hafnium zirconium oxide (HfZrO<sub>4</sub>) [Pc], substitutional aluminum on the hafnium site next to a hydrogen interstitial defect, ordered alloy, lowest-energy configuration for each charge state by DFT (r2SCAN) (remark: not checked against measurements) => Ω<sub>rel</sub> at q = 0 -0.7 Å^3, dE_f/dε for biaxial strain in the (001) plane, tension positive, q = 0 30 meV/%, strain derivative of the defect formation energy under uniaxial tension along [100], charge state 0 -55 meV/%
amorphous InGaZnO_x (In/Ga/Zn molar ratio 1/2/1), O atom (bonded to 1 In, 1 Ga and 1 Zn; 2.92 Å from the defect) at an O vacancy holding one H (charge -1; as H on metal; the missing O was bonded to 1 Ga and 3 Zn; nearest metals Zn at 1.7 Å, Zn at 1.8 Å, Zn at 2.3 Å, Ga at 2.8 Å and In at 3.5 Å) by DFT (r2SCAN) (remark: not checked against measurements; a learned potential made the glass; metals trap two of the electrons, and in HSE06 such forms are almost never as stable as charge +1; without the cell's charged background, about 0.2 eV higher per unit of positive charge; with the core hole its sign may differ) => initial-state O 1s core-level shift (CLS) from the mean O binding energy in the defect-free film 0.17 eV, initial-state O 1s core-level binding energy shift relative to the same atom in the defect-free structure 0.04 eV
bare rutile GeO2(110), recoil ejection of O from the surface, momentum imparted along the outward normal to the topmost atom, O, held to the surface by 2 O-Ge bonds, 1.07 nm² surface cell at 0 K by DFT (r2SCAN) => mean length of its O-Ge bonds to the surface (before the kick) 1.80 Å, net Bader charge of the kicked oxygen atom prior to recoil -1.13 e, average QTAIM charge of the Ge atoms directly bonded to it before the impulse 2.37 e
ZrCl<sub>4</sub> on Ge(100)-(2×1) with each dimer atom capped by a single Cl, not dissociated, surface concentration 0.78E14 cm-2 by r2SCAN+rVV10 (remark: not checked against measurements) => adsorbate binding energy E<sub>b</sub> (more negative = stronger binding) -0.45 eV
non-crystalline HfO<sub>2</sub> with 6.7 surface OH groups per square nanometer, H2O adsorbed on a full inhibitor layer of pyrrole (bound by pyrrole + OH* → C4H4N* + H2O; 3.3 per nm²), in-plane cell area 1.19 nm² by transition-state theory on optB88-vdW//r2SCAN+rVV10 (remark: r2SCAN+rVV10 missed its lab check on layers' densities and losses; one patch of a glass that a learned potential made) => Arrhenius activation energy for molecular desorption (250 °C) 0.90 eV, log10 k<sub>des</sub> (k<sub>des</sub> in s⁻¹) for desorption of the intact molecule at 150 °C 5.7, log10 k<sub>des</sub> (k<sub>des</sub> in s⁻¹) for desorption of the intact molecule at 250 °C 7.8, log10 k<sub>des</sub> (k<sub>des</sub> in s⁻¹) for desorption of the intact molecule at 350 °C 9.1, log10 k<sub>des</sub> (k<sub>des</sub> in s⁻¹) for desorption of the intact molecule at 450 °C 10.1
SiF4 adsorbed on Si-terminated hexagonal MoSi2(10-11) by r2SCAN+rVV10//rev-vdW-DF2 (remark: the same calculation in rev-vdW-DF2 missed its lab check) => adsorption energy ΔE<sub>ads</sub> (exothermic negative) -0.26 eV, E<sub>f</sub> [HF(g)/SiH<sub>4</sub>(g)/H<sub>2</sub>(g) reference] -5.80 eV
the gas-phase dissociative ionization e⁻ + FeH2(CO) → FeH2 + CO⁺ + 2 e⁻ by r2SCAN-D4//ωB97X-D3(BJ) (remark: not checked against measurements; a ground state's spin is unsure) => 0 K thermochemical threshold energy 14.75 eV
TiN(111), with a full layer of O in the places of the next N, and H on one O in three, O atom (bonded to 3 Ti of the surface) of adsorbed atomic O, coverage 1.08 per nm² by r2SCAN ΔSCF on r2SCAN+rVV10 geometries (remark: not checked against measurements; an idealized termination; a bond of the surface opens) => E<sub>B</sub>(O 1s) + Φ(adsorbate-free surface) − E<sub>B</sub>(O 1s of O bonded to 2 H in gas-phase H<sub>2</sub>O) -5.70 eV, initial-state contribution to ΔCEBE(O 1s) w.r.t. O bonded to 2 H in an isolated H<sub>2</sub>O molecule, with the work function φ of the adsorbate-free slab added -0.33 eV, core-hole screening part of ΔE<sub>B</sub>(O 1s) relative to O coordinated by 2 H in H<sub>2</sub>O(g), with the adsorbate-free work function Φ added -5.37 eV
amorphous silicon oxyfluoride (SiOF) whose F atomic fraction is 7% (represented by Si<sub>36</sub>F<sub>8</sub>O<sub>68</sub>), reaction Si-F + NH3 → Si-NH2 + HF of one molecule with one Si-F bond, at one 1.58 Å bond picked as typical, with the attacked Si bonded to F at 1.58, O at 1.60, O at 1.62 and O at 1.62 Å, and the leaving F to 1 Si, at the transition state by r2SCAN+rVV10 (remark: the glass is a bond-switching model) => imaginary frequency (rest of the glass fixed) 389 1/cm, Si(attacked)–F(leaving) distance 2.27 Å, Si···N separation of the attacked centre and the guest molecule's N 1.79 Å, distance between the N of the molecule and the transferred H 1.15 Å, distance between the leaving F and the transferred H 1.32 Å
non-crystalline InGaZnO<sub>4</sub> with 6.9 surface OH per nm², reaction O-SiH3* + H2O → O-SiH2(OH)* + H2 (co-reactant's ligand exchange; following O-H* + SiH3(NiPr2) → O-SiH3* + HNiPr2; the grafted Si is bonded to one O of the surface), in-plane supercell area 1.16 nm² by r2SCAN+rVV10 (remark: one patch of a glass that a learned potential made) => lower bound on ν‡ (imaginary mode, absolute value) 131 1/cm
Ru(0001) with 4.0 Cl per nm² on its terrace, etch step *RuCl + *Cl → RuCl2(g) (the Ru is an adatom, and takes Cl from the terrace), 1.01 nm² cell by rev-vdW-DF2//r2SCAN+rVV10 (remark: not checked against measurements; a higher saddle may lie on the way; the product is barely a minimum) => E<sub>TS</sub> − E<sub>products</sub>(ads) 0.01 eV
interstitial Te inside the layer in free-standing monolayer 2H-MoTe2 by r2SCAN+rVV10 (remark: the same atoms are lower as another defect; an unsure charge correction; such values missed their lab check) => transition level ε(-2/-1) measured from the VBM 1.76 eV, transition level ε(-2/-1) measured down from the CBM -0.59 eV, position of the -1/-2 defect transition level relative to E<sub>vac</sub> -3.32 eV